Computed values

1. indium substituting for boron next to an adsorbed hydrogen atom in suspended monolayer h-BN: r²SCAN+rVV10 (remark: such values missed their lab check) transition level ε(1+/0) measured from the VBM -0.51 eV, vacuum-referenced (+1/0) charge transition level -6.55 eV, transition level ε(0/1-) measured from the VBM 2.45 eV, vacuum-referenced (0/-1) charge transition level -3.59 eV
2. acetic acid adsorbed on fluorinated α-Al2O3(0001), with 15.3 bridging F per nm², coverage 0.73 per nm², intact: RPBE-D3//r²SCAN+rVV10 (remark: not checked against measurements) adsorption energy (negative if bound) -0.26 eV
3. electron-impact ion-pair formation from gas-phase C$_{3}$H$_{6}$ giving rearranged CH$_{3}$CHCH⁺ and H⁻, parent molecule: propene: r²SCAN-D4//ωB97X-D3(BJ) (remark: not checked against measurements) minimum energy thermochemically required for the reaction at 0 K 11.16 eV
4. diamond cubic Si [Fd-3m], B on Si's site next to interstitial Cr, charge 0, spin 5/2, about C3v symmetry, nucleus: Cr with 1 B at 2.25 Å and 9 Si at 2.47 to 2.79 Å, part of the defect and with the most spin: hybrid DFT (HSE06) ∫(ρ↑ − ρ↓) dV over the atom's Voronoi cell 3.848 electrons, s-projected spin magnetization within the atom's PAW sphere 0.032 electrons, integrated p spin density inside the atomic PAW sphere 0.040 electrons, N$_{d}$↑ − N$_{d}$↓ in the atom's PAW sphere 3.623 electrons
5. monoclinic HfO$_{2}$, F$_\text{i}$, total magnetization (μB): 2 for q = +1, 1 for q = 0, metastable minimum for q = 0: HISS + one-dimensional multiphonon theory with HSE06 coupling (remark: the same atoms are lower as another defect; the host also self-traps holes; from an extrapolated curve; near or past the s-wave limit, so it only shows fast capture; such values missed their lab check badly, and real capture can be far faster) hole capture cross section by direct multiphonon emission at 300 K for the defect in charge state 0 1.5e-14 cm²
6. the aqueous conversion of [Zr(HPO4)(OH)2(H2O)3] (pentagonal bipyramidal, singlet, ligand bound by 2 phosphoryl O, protonated at phosphoryl O) to [Zr(HPO4)(OH)2(H2O)3] (octahedral, singlet, ligand bound by 1 phosphoryl O, protonated at phosphoryl O), ligand, in any protonation state: phosphate: LC-ωPBE-D3(BJ)/SMD//B3LYP-D4 with no outer waters (remark: not checked against measurements) standard Gibbs energy change (ΔG°, 25 °C) 6.3 kJ/mol
7. clean molybdenum (110) surface, ordered monolayer of the thiol C18H38S (R-SH → RS* + ½ H2, R = octadecyl), areal density 4.77 nm⁻², 1-molecule supercell: rev-vdW-DF2 (remark: this kind of calculation missed its lab check; such changes were mostly too negative) ΔΦ -1.94 eV
8. In-Zn-O in the amorphous phase (In:Zn at. ratio 1:3), O atom (bonded to 3 In; to 4 In without the defect; 2.78 Å from the defect) at an O vacancy (charge +2; the missing O was bonded to 2 In and 2 Zn; nearest metals Zn at 1.8 Å, Zn at 2.4 Å, In at 2.6 Å, Zn at 2.6 Å and In at 2.7 Å): DFT (r2SCAN) (remark: such values missed their lab check; a learned potential made the glass) nuclear quadrupole coupling constant C_Q of ¹⁷O 3.63 MHz, asymmetry η$_{Q}$ of the quadrupole coupling tensor 0.78
9. the gas-phase dissociative ionization e⁻ + SiH(OMe) → SiH⁺ + OCH3 + 2 e⁻: r²SCAN-D4//ωB97X-D3(BJ) (remark: not checked against measurements) minimum energy thermochemically required for the reaction at 0 K 12.60 eV
10. wurtzite Al0.67Sc0.33N with Si on 12.5% of the cation sites and compensating vacancies on 4.17% of the cation sites, stress-free, one quasi-random Al24Sc16Si6N48 cell: DFT (r2SCAN) (remark: the same calculation in r2SCAN+rVV10 missed its lab check) ε$_{∞}$,⊥ 4.99, high-frequency dielectric constant parallel to the c axis 5.17
11. heavily molybdenum-doped In$_{2}$O$_{3}$ (Ia-3) with 6.25% indium-site substitution (1.9×10²¹ cm⁻³), periodic array of neutral dopants, site beside 6 O, at the undoped r2SCAN lattice, site symmetry -3: DFT (r2SCAN) (remark: the same calculation in HSE06 missed its lab check; another form is close in energy, and other methods may prefer it; dopant states pin the Fermi level, so the carrier count is an estimate) relative change in optical effective mass due to spin-orbit coupling for the undoped host with rigid bands at the same electron density 0.0 %
12. Li$_{2}$Pd [P6/mmm]: RPBE (remark: not checked against measurements; the lattice has imaginary phonons at 295 K in one or more functionals) Sharvin conductance per unit area through the (0001) plane 0.791 ×10¹⁵ S/m², Sharvin conductance per unit area through the (10$\bar{1}$0) plane 0.402 ×10¹⁵ S/m², Sharvin conductance per unit area through the (11$\bar{2}$0) plane 0.388 ×10¹⁵ S/m², Sharvin conductance per unit area through the (10$\bar{1}$1) plane 0.684 ×10¹⁵ S/m², average Sharvin conductance per unit area over all plane orientations 0.563 ×10¹⁵ S/m²
13. AlAs [F$\bar{4}$3m], intrinsic-type stacking fault on the (111) plane, 2% in-plane biaxial tension (strain): DFT (r2SCAN) (remark: not checked against measurements) fault energy per unit area 37.3 mJ/m²
14. amorphous In-Ga-Zn oxide (In:Ga:Zn = 1:2:1), O atom (bonded to 1 In, 1 Ga and 1 Zn; 2.75 Å from the defect) at interstitial H (charge +1; as a hydroxyl; nearest metals Zn at 2.4 Å, Ga at 2.4 Å, In at 2.4 Å, Ga at 2.8 Å and In at 2.8 Å): LAK on r²SCAN geometries (remark: such values missed their lab check; a learned potential made the glass) nuclear quadrupole coupling constant C_Q of ¹⁷O 5.19 MHz
15. bare Co(0001) surface, surface Co atom (bonded to 9 Co, and to Cl of the adsorbate; level with the adsorbate-free surface's top heavy atom; one of 6 alike) beside reacted MoOCl4 (split into Cl2MoO (on Co) and 2 × Cl (on Co)), areal coverage of 1.19 per square nanometer: RPBE ΔSCF on r²SCAN+rVV10 geometries (remark: its lab check passed, but had no case like this; other products may be lower; about the mean of a spin-split line) ΔE$_{B}$(Co 2p3/2) relative to the substrate line -0.20 eV
16. BCl$_{3}$ adsorbed on a clean amorphous InGaZnO$_{4}$ surface, molecular adsorption, coverage 0.86 nm⁻²: HSE06-D3//r²SCAN+rVV10 (remark: not checked against measurements; partly dissociated, with a bond stretched by over 18%; one small patch, and a learned potential made the glass; at best metastable, as a reacted form is lower in r2SCAN+rVV10) adsorption energy (negative if bound) -2.40 eV
17. Li adatom on free-standing monolayer 2H-MoTe$_{2}$: hybrid DFT (HSE06) (remark: not checked against measurements) zero-charge defect formation energy, bcc lithium metal reservoir 0.05 eV
18. amorphous SiO2 with 4.1 OH per nm², C atom (in C16H41HfN4; bonded to 2 H, N and C; C-N 1.45 Å, C-C 1.52 Å; one of 5 alike) of reacted Hf(NEt2)4 (turned into C16H41HfN4 (with H from the slab, on O)), coverage 0.34 per nm²: HSE06 ΔSCF on r²SCAN+rVV10 geometries (remark: not checked against measurements; one small patch, and a learned potential made the glass; the surface is metastable, as it has a lower form; other products may be lower) core-level C 1s binding-energy shift (relative to C bonded to 2 H, N and C in gaseous Hf(NEt2)4) 0.03 eV
19. Zn atom occupying an Ti site in amorphous Ti$_{42}$C$_{17}$N$_{41}$, unweighted average over sites: RPBE on r²SCAN geometries (remark: not checked against measurements; a learned potential made the glass; some hops end in hardly any well; other atoms move most in some hops; sites were chosen for an easy hop of the host's atom) migration barrier into a neighboring Ti vacancy 0.36 eV
20. gas-phase reaction TiCp2Me2 → TiCpMe2 + Cp: a collision-limit estimate on CCSD(T)//PBE0-D3(BJ) (remark: not checked against measurements) log10 of the upper-bound first-order rate constant (s⁻¹) in the high-pressure limit at 200 °C -15.4, log10 of the upper-bound first-order rate constant (s⁻¹) in the high-pressure limit at 300 °C -8.9, log10 of the upper-bound first-order rate constant (s⁻¹) in the high-pressure limit at 400 °C -4.3
21. gas-phase reaction Ru(CO)5 → Ru(CO)4 + CO: a collision-limit estimate on r²SCAN-D4//PBE0-D3(BJ) (remark: not checked against measurements) log10 of the upper-bound first-order rate constant (s⁻¹) in the high-pressure limit at 200 °C 1.9, log10 of the upper-bound first-order rate constant (s⁻¹) in the high-pressure limit at 300 °C 4.8, log10 of the upper-bound first-order rate constant (s⁻¹) in the high-pressure limit at 400 °C 6.8
22. clean GaP(001)-2×4 with mixed dimers, reaction InCl(g) → InCl* (adsorption of a growth species), 2.36 nm² cell: r²SCAN+rVV10 (remark: charges from the smooth valence density) Bader charge of the adsorbed In atom 0.60 e, Bader charge of the adsorbed Cl atom -0.65 e
23. Ti-alloyed polar Pca2₁ HfO$_{2}$ with Ti on 6.25% of cation sites, (111)-oriented film, ε = -1% (biaxial), one Hf$_{30}$Ti$_{2}$O$_{64}$ special quasirandom structure, monodomain, x1 along the long cell axis, x3 along P referenced to fluorite: DFT (r2SCAN) (remark: not checked against measurements) piezoelectric strain coefficient d$_{33}$,f of a clamped thin film, normal to the film plane -1.96 pm/V
24. RP-structured Sr$_{2}$SnO$_{4}$, fully relaxed, space group P42/ncm: r²SCAN+rVV10 (remark: not checked against measurements) proportion of the valence band edge derived from oxygen states 0.96, fraction of O character at the bottom of the conduction band 0.45, fraction of Sn character at the bottom of the conduction band 0.36, fraction of Sr character at the bottom of the conduction band 0.20
25. the gas-phase reaction WF6(NMe3) → WF6 + NMe3: r²SCAN-D4//PBE0-D3(BJ) (remark: this method missed its lab check) bond dissociation energy at 298 K (as an enthalpy) 45.7 kJ/mol
26. antiperovskite Y$_{3}$AlC, cell and coordinates from the r²SCAN meta-GGA: r²SCAN with spin–orbit coupling + Boltzmann transport with a constant mean free path (remark: the same calculation in r2SCAN missed its lab check; its Fermi surface is small, so slight doping could change this greatly) Hall carrier density at 295 K from the absolute value of the average Hall coefficient 0.0447 ×10²² cm⁻³, ratio of Hall mobility to mean free path (in nm) at 295 K 6.36 cm2/V·s
27. L12 ZrRh$_{3}$: RPBE (remark: not checked against measurements) (ħω_p)² 33.8 eV²
28. the reaction Ni(CO)4(g) → Ni(s) + 4 CO(g): ωB97M-V with measured sublimation enthalpies (remark: this method missed its lab check) Δ$_{r}$H(298 K) 0.74 eV
29. Mn substituting for Sc at the Σ5 (310)[001] symmetric tilt grain boundary in L12 Al3Sc, 1.89 solute atoms per nm²: r²SCAN + Landauer transport (remark: this method missed its lab check on pure metals' clean boundaries; what a magnetic solute adds depends strongly on the functional; may not be converged) Δγ$_{GB}$ (specific resistance change from the clean GB) 0.34 fΩ m², areal resistance 2.14 fΩ m², mean electron reflectance 55.3 %, ballistic Landauer conductance per unit area 0.2588 ×10¹⁵ S/m²
30. 4H-SiC, Sn$_\text{C}$, 4H polytype, C(h) site, q = +1, 1 unpaired electron, no phonon-carrier scattering, directionally averaged: HSE06 (partly with r²SCAN force constants) + T-matrix and Boltzmann transport (remark: the same calculation in r2SCAN missed its lab check on dopants that give free carriers; the defect's scattering is probably a little low; leaves out scattering by the defect's spin or reorientation; rough, as its electronic state depends on the k-points) 300 K lattice thermal conductivity at a defect density of 1E17 cm-3 464 W/m-K, k$_{L}$ (300 K, defect conc. 1e18 cm⁻³) 419 W/m-K, lattice thermal conductivity at 300 K for a defect concentration of 1 × 10¹⁹ cm⁻³ 289 W/m-K, lattice contribution to the thermal conductivity at 300 K with 1 × 10²⁰ defects per cm³ 120 W/m-K
31. Al(C$_{2}$H$_{5}$)$_{3}$ on Al/Ni-terminated NiAl(110) with 4.3 preadsorbed CO per nm², slab area 0.94 × 10⁻¹⁴ cm² per cell: rev-vdW-DF2 (remark: it may split as it lands) Bader charge on the adsorbate (net) 0.24 e, ΔΦ (after minus before adsorption) -0.43 eV, top harmonic vibrational frequency of the adsorbed species 3002 cm^-1
32. CH$_{2}$CHCH on the (111) surface of rhodium: RPBE//rev-vdW-DF2 (remark: the same calculation in rev-vdW-DF2 missed its lab check) formation energy with CH$_{4}$(g) and H$_{2}$(g) as reference states 3.50 eV